Computed values

1. HCOOH(a) → HCO(a) + OH(a) on Ru(0001) precovered with 2.9 × 10¹⁴ PF3/cm², slab area 1.02 × 10⁻¹⁴ cm² per cell: RPBE//rev-vdW-DF2 (remark: not checked against measurements) reaction energy E_rxn, non-interacting separate adsorbates 0.09 eV
2. bare Ge(100), with buckled dimers (p(2×2)), reaction InMe2* → InMe* + Me* (further dissociation; following InMe3 → InMe2* + Me*; the grafted In is bonded to two Ge of the surface), slab model with a 1.28 nm² lateral cell: RPBE//r2SCAN+rVV10 (remark: not checked against measurements) ΔE‡ 0.37 eV, activation energy of the reverse reaction 0.99 eV
3. amorphous 3:2:1 indium-gallium-zinc oxide, O atom (bonded to 2 In and 1 Ga; 3.12 Å from the defect) at an O vacancy holding one H (charge +1; as H on metal; the missing O was bonded to 2 In, 1 Ga and 1 Zn; nearest metals Ga at 1.9 Å, Zn at 2.1 Å, In at 2.3 Å, In at 2.7 Å and In at 3.2 Å): HSE06 on r2SCAN geometries (remark: such values missed their lab check; a learned potential made the glass) ¹⁷O NMR quadrupolar coupling parameter C_Q 4.58 MHz
4. pristine (-111) facet of m-HfO2, N atom (bonded to 2 C and Zr; one of 2 alike) of intact adsorbed Zr(NMe2)4, coverage 0.76 × 10¹⁴ cm⁻²: HSE06 ΔSCF on r2SCAN+rVV10 geometries (remark: not checked against measurements) ΔBE(N 1s) relative to N bound to 2 C and Zr in Zr(NMe2)4(g) -0.45 eV
5. an O vacancy near the interface of amorphous Al2O3 on amorphous SiO2, 2.1 Å into the amorphous Al2O3 from interface 1, total charge 0, reaction: the O vacancy + H2 → 2 H on its cations: HISS (remark: one path at one site in one model; not checked against measurements) reaction energy -1.76 eV
6. amorphous SiO2 surface with OH at an areal density of 4.1 nm⁻², surface O atom (bonded to H and Si, and to Zr of the adsorbate; 0.6 Å below the adsorbate-free surface's top heavy atom) beside the adsorbed product of the step O-H* + (O)2Zr(NMe2)2* → (O)3Zr(NMe2)* + HNMe2 (earlier: Zr(NMe2)4 binds at O-H and loses NMe2 as HNMe2, then the grafted group loses NMe2 as HNMe2 to another O-H), coverage 0.69 × 10¹⁴ cm⁻²: PBEsol ΔSCF on r2SCAN+rVV10 geometries (remark: its lab check passed, but had no case like this; one small patch, and a learned potential made the glass; the surface is metastable, as it has a lower form; the product may have lower forms) O 1s core-level binding energy (CLBE, from the surface's pre-adsorption vacuum level, aligned to one measured peak) 539.12 eV, O 1s core-level shift with respect to the substrate line 0.96 eV
7. OH-terminated 4H-SiC(0001), one OH per outermost Si atom, ordered monolayer of the aminosilane C16H21NSi (O-H* + R-SiMe2(NMe2) → O-SiMe2R* + HNMe2, R = biphenyl-4-yl): rev-vdW-DF2 (remark: this kind of calculation missed its lab check; on the hexagonally stacked one of this polytype's two terraces; at one density or more, the reference surface relaxed to a lower form) surface coverage that minimizes the energy per molecule (out of 2.04, 2.44 and 3.05) 2.04 molecules/nm²
8. amorphous Ga2O3, O atom (neighbours Ga at 1.82 Å (which has 4 O), Ga at 1.94 Å (5 O), Ga at 1.98 Å (6 O); 2.28 Å from the defect) at an O vacancy (charge +2; the missing O was bonded to 3 Ga; nearest metals Ga at 2.1 Å, Ga at 2.1 Å, Ga at 2.2 Å, Ga at 3.1 Å and Ga at 3.1 Å): LAK on r2SCAN geometries (remark: such values missed their lab check; a learned potential made the glass) ¹⁷O NMR quadrupolar coupling parameter C_Q 3.57 MHz, η_Q 0.59
9. Cu [Fm-3m], cleavage through a sheet of Sn on Cu sites in the (111) plane, 9.04 Sn per nm² or 1 per 2 primitive cells of the plane, neutral cell, cut between atomic planes 2.06 Å apart: r2SCAN (remark: the guests by themselves already part the crystal) normal traction T_n at rigid opening δ = 2.2 Å 1.95 GPa
10. interstitial H near the interface of amorphous HfO2 on amorphous Al2O3, 5.8 Å into the amorphous HfO2 from interface 1, bonded to 1 O at charge +1, bonded to 3 Hf at charge -1: HSE06 (remark: one site in one model; a metastable level; the H stays a proton, with its electrons on the stack's own atoms; its depth differs with its charge; this method missed its lab check; includes rebonding) Franck–Condon (vertical) transition level from charge -1 to 0, above E_v of a-HfO2 0.55 eV, relaxation energy after the vertical transition from charge -1 to 0 2.89 eV, ΔQ (0/-1) 10.7 amu^½ Å
11. bulk SnO2 (P42/mnm) in which Mn substitutes for 4.17 mol% of the Sn (dopant density 1.1×10²¹ cm⁻³), periodic dopants in charge state q = 0, undoped lattice parameters from r2SCAN, w/o SOC: r2SCAN (remark: not checked against measurements) band centre of the lowest spin-minority Mn d band within the conduction band, measured from the valence band maximum 2.78 eV, bottom of the lowest minority-spin Mn d level in the conduction band, above the valence band edge 2.48 eV, top of the lowest Mn d level in the minority-spin channel of the conduction band above the valence band maximum 2.98 eV, occupancy of the lowest-energy minority-spin Mn d-like state in the CB 0.0 %, manganese share of the lowest minority-spin Mn d band in the conduction band 85 %
12. threefold-coordinated C atom with one dangling bond and three Si neighbours, near the interface between SiO2 and the polar (0001) and (000-1) faces of 4H-SiC (model no. 3), 0.7 Å into the 4H-SiC from interface 2, the C face, (000-1), of 4H-SiC against SiO2, total charge 0, reaction: C-H → bare C + H in a nearby bond: HSE06 + transition-state theory with a kT/h prefactor (remark: one path at one site in one model; the bonds that change differ from those named; this method missed its lab check) log10 k_f (k_f in s⁻¹, ZPE-corrected) at 125 °C -32.4, log10 k_f (k_f in s⁻¹, ZPE-corrected) at 400 °C -13.7, log10 k_r (s⁻¹, ZPE-corrected, T = 125 °C) 10.4, log10 k_r (s⁻¹, ZPE-corrected, T = 400 °C) 11.6